We ran DFT (LDA) on tetragonal (P42/nmc) HfO2 with Ba on 3.12% of the cation sites and compensating vacancies on 1.56% of the O sites (stress-free, one quasi-random Hf31BaO63 cell) (remark: not checked against measurements; the tetragonal cell is distorted, and is tetragonal only on average) and found that its shortest edge of the pseudocubic cell is 5.044 Å, its middle edge of the pseudocubic cell is 5.054 Å and its longest edge of the pseudocubic cell is 5.078 Å. When (Sc, W) co-doped monoclinic HfO₂ (P21/c) with 6.25% Sc and 3.12% W on the cation sites (fully relaxed, single Hf₂₉Sc₂WO₆₄ SQS) is calculated with DFT (LDA) (remark: not checked against measurements), the shortest edge of the pseudocubic cell is 5.040 Å, the middle edge of the pseudocubic cell is 5.133 Å and the longest edge of the pseudocubic cell is 5.207 Å. When monoclinic (P21/c) ZrO2 with Si on 6.25% of the cation sites (clamped to the polar phase's (001) plane at +1% biaxial strain, in its own lowest orientation, one quasi-random Zr30Si2O64 cell) is calculated with DFT (PBEsol) (remark: not checked against measurements), the shortest edge of the pseudocubic cell is 5.089 Å, the middle edge of the pseudocubic cell is 5.184 Å and the longest edge of the pseudocubic cell is 5.343 Å. When the tetragonal polymorph of HfO₂ (P42/nmc) with titanium replacing 6.25% of the host cations (fully relaxed, single Hf₃₀Ti₂O₆₄ SQS) is calculated with DFT (r2SCAN) (remark: not checked against measurements), the shortest edge of the pseudocubic cell is 5.057 Å, the middle edge of the pseudocubic cell is 5.058 Å and the longest edge of the pseudocubic cell is 5.210 Å. When Hf₀.₅Zr₀.₅O₂:La,Gd (P21/c monoclinic), La on 3.12% and Gd on 3.12% of cation sites, compensating vacancies on 1.56% of O sites (fully relaxed, single Hf₁₅Zr₁₅LaGdO₆₃ SQS) is calculated with r2SCAN+rVV10 (remark: not checked against measurements), the shortest edge of the pseudocubic cell is 5.131 Å, the middle edge of the pseudocubic cell is 5.235 Å and the longest edge of the pseudocubic cell is 5.295 Å. When ZrO₂:Gd,Ga (P21/c monoclinic), Gd on 3.12% and Ga on 3.12% of cation sites, compensating vacancies on 1.56% of O sites (fully relaxed, single Zr₃₀GdGaO₆₃ SQS) is calculated with hybrid DFT (HSE06) (remark: not checked against measurements), the shortest edge of the pseudocubic cell is 5.162 Å, the middle edge of the pseudocubic cell is 5.195 Å and the longest edge of the pseudocubic cell is 5.337 Å. We ran DFT (PBEsol) on vacancy-compensated Sm-doped HfO₂ (monoclinic, P21/c) with 6.25% Sm on cation sites and 1.56% vacancies on O sites (fully relaxed, single Hf₃₀Sm₂O₆₃ SQS) (remark: not checked against measurements) and found that its shortest edge of the pseudocubic cell is 5.142 Å, its middle edge of the pseudocubic cell is 5.190 Å and its longest edge of the pseudocubic cell is 5.307 Å. When the monoclinic P21/c phase of Hf₀.₇₅Zr₀.₂₅O₂ with 3.12% uncompensated vacancies on the O sublattice (fully relaxed, single Hf₂₄Zr₈O₆₂ SQS) is calculated with DFT (PBEsol) (remark: not checked against measurements), the shortest edge of the pseudocubic cell is 5.096 Å, the middle edge of the pseudocubic cell is 5.189 Å and the longest edge of the pseudocubic cell is 5.256 Å. We ran DFT (r2SCAN) on vacancy-compensated Mg-doped ZrO₂ (monoclinic, P21/c) with 3.12% Mg on cation sites and 1.56% vacancies on O sites (epitaxially strained to the (001) plane of the polar phase at +2% biaxial strain, in its own lowest-energy orientation, single Zr₃₁MgO₆₃ SQS) (remark: not checked against measurements) and found that its shortest edge of the pseudocubic cell is 5.165 Å, its middle edge of the pseudocubic cell is 5.171 Å and its longest edge of the pseudocubic cell is 5.383 Å. When antipolar o-Hf₀.₅Zr₀.₅O₂ (Pbca) with 3.12% of cation sites occupied by Y and 3.12% by Ta (fully relaxed, single Hf₁₅Zr₁₅YTaO₆₄ SQS) is calculated with DFT (PBEsol) (remark: not checked against measurements), the shortest edge of the pseudocubic cell is 5.011 Å, the middle edge of the pseudocubic cell is 5.064 Å and the longest edge of the pseudocubic cell is 5.235 Å. We ran DFT (PBEsol) on Hf₀.₅Zr₀.₅O₂, polar orthorhombic phase (Pca21) (epitaxially strained to the (001) plane of the polar phase at +3% biaxial strain, in its own lowest-energy orientation, single Hf₁₆Zr₁₆O₆₄ SQS) (remark: not checked against measurements) and found that its shortest edge of the pseudocubic cell is 4.942 Å, its middle edge of the pseudocubic cell is 5.185 Å and its longest edge of the pseudocubic cell is 5.400 Å. We ran DFT (PBEsol) on tetragonal (P42/nmc) ZrO2 with N on 3.12% of the anion sites and compensating vacancies on 1.56% of the O sites (clamped to the polar phase's (111) plane at 0% biaxial strain, in its own lowest orientation, Zr32O61N2 cell) (remark: not checked against measurements) and found that its shortest edge of the pseudocubic cell is 5.079 Å, its middle edge of the pseudocubic cell is 5.082 Å and its longest edge of the pseudocubic cell is 5.168 Å. When HfO₂ in the non-polar Pbcn phase with Mo substituting on 12.5% of cation sites and cation vacancies on 6.25% of cation sites compensating the charge (fully relaxed, single Hf₂₆Mo₄O₆₄ SQS) is calculated with DFT (PBEsol) (remark: not checked against measurements), the shortest edge of the pseudocubic cell is 4.868 Å, the middle edge of the pseudocubic cell is 5.188 Å and the longest edge of the pseudocubic cell is 5.718 Å. We ran DFT (PBEsol) on the polar Pca2₁ phase of Hf₀.₅Zr₀.₅O₂ with 6.25 cat.% La and compensating vacancies on 1.56% of O sites (epitaxially strained to the (001) plane of the polar phase at +3% biaxial strain, in its own lowest-energy orientation, single Hf₁₅Zr₁₅La₂O₆₃ SQS) (remark: not checked against measurements) and found that its shortest edge of the pseudocubic cell is 4.974 Å, its middle edge of the pseudocubic cell is 5.212 Å and its longest edge of the pseudocubic cell is 5.429 Å. We ran DFT (r2SCAN) on monoclinic ZrO₂ (P21/c) alloyed with Ge at 6.25% of the metal sites (epitaxially strained to the (001) plane of the polar phase at -1% biaxial strain, in its own lowest-energy orientation, single Zr₃₀Ge₂O₆₄ SQS) (remark: not checked against measurements) and found that its shortest edge of the pseudocubic cell is 5.003 Å, its middle edge of the pseudocubic cell is 5.265 Å and its longest edge of the pseudocubic cell is 5.341 Å. We ran DFT (PBEsol) on the polar Pca2₁ phase of HfO₂ with 3.12 cat.% Mg and compensating vacancies on 1.56% of O sites (epitaxially strained to the (111) plane of the polar phase at +1% biaxial strain, in its own lowest-energy orientation, single Hf₃₁MgO₆₃ SQS) (remark: not checked against measurements) and found that its shortest edge of the pseudocubic cell is 5.041 Å, its middle edge of the pseudocubic cell is 5.066 Å and its longest edge of the pseudocubic cell is 5.247 Å. We ran DFT (r2SCAN) on antipolar orthorhombic HfO₂ (Pbca) with 6.25 cat.% Al, 6.25 cat.% Sc and charge-compensating oxygen vacancies (3.12% of O sites) (fully relaxed, single Hf₂₈Al₂Sc₂O₆₂ SQS) (remark: not checked against measurements) and found that its shortest edge of the pseudocubic cell is 5.003 Å, its middle edge of the pseudocubic cell is 5.045 Å and its longest edge of the pseudocubic cell is 5.195 Å. We ran DFT (LDA) on monoclinic (P21/c) ZrO2 (clamped to the polar phase's (011) plane at -1% biaxial strain, in its own lowest orientation) (remark: not checked against measurements) and found that its shortest edge of the pseudocubic cell is 5.094 Å, its middle edge of the pseudocubic cell is 5.161 Å and its longest edge of the pseudocubic cell is 5.351 Å. When Ti-doped antipolar orthorhombic Pbca HfO₂ with 18.8% of the cation sites occupied by Ti (fully relaxed, single Hf₂₆Ti₆O₆₄ SQS) is calculated with DFT (LDA) (remark: not checked against measurements), the shortest edge of the pseudocubic cell is 4.891 Å, the middle edge of the pseudocubic cell is 4.955 Å and the longest edge of the pseudocubic cell is 5.128 Å. When (Al, Nb) co-doped monoclinic Hf₀.₅Zr₀.₅O₂ (P21/c) with 12.5% Al and 12.5% Nb on the cation sites (fully relaxed, single Hf₁₂Zr₁₂Al₄Nb₄O₆₄ SQS) is calculated with hybrid DFT (HSE06) (remark: not checked against measurements), the shortest edge of the pseudocubic cell is 5.068 Å, the middle edge of the pseudocubic cell is 5.079 Å and the longest edge of the pseudocubic cell is 5.309 Å. We ran r2SCAN+rVV10 on vacancy-compensated Y-doped Hf₀.₅Zr₀.₅O₂ (monoclinic, P21/c) with 12.5% Y on cation sites and 3.12% vacancies on O sites (epitaxially strained to the (001) plane of the polar phase at -2% biaxial strain, in its own lowest-energy orientation, single Hf₁₄Zr₁₄Y₄O₆₂ SQS) (remark: not checked against measurements) and found that its shortest edge of the pseudocubic cell is 4.977 Å, its middle edge of the pseudocubic cell is 5.150 Å and its longest edge of the pseudocubic cell is 5.395 Å. When the antipolar Pbca phase of ZrO₂ with 6.25% of anion sites occupied by N and 3.12% of O sites left vacant for charge compensation (supercell of Zr₃₂O₅₈N₄, σij = 0 for all components) is calculated with DFT (PBEsol) (remark: not checked against measurements), the shortest edge of the pseudocubic cell is 5.048 Å, the middle edge of the pseudocubic cell is 5.096 Å and the longest edge of the pseudocubic cell is 5.219 Å. We ran r2SCAN+rVV10 on non-polar orthorhombic (Pbcn) HfO2 with Sn on 3.12% of the cation sites and uncompensated vacancies on 1.56% of the O sites (stress-free, one quasi-random Hf31SnO63 cell) (remark: not checked against measurements) and found that its shortest edge of the pseudocubic cell is 4.904 Å, its middle edge of the pseudocubic cell is 5.199 Å and its longest edge of the pseudocubic cell is 5.703 Å. We ran DFT (PBEsol) on vacancy-compensated Ca-doped HfO₂ (monoclinic, P21/c) with 3.12% Ca on cation sites and 1.56% vacancies on O sites (epitaxially strained to the (001) plane of the polar phase at -2% biaxial strain, in its own lowest-energy orientation, single Hf₃₁CaO₆₃ SQS) (remark: not checked against measurements) and found that its shortest edge of the pseudocubic cell is 4.921 Å, its middle edge of the pseudocubic cell is 5.128 Å and its longest edge of the pseudocubic cell is 5.358 Å.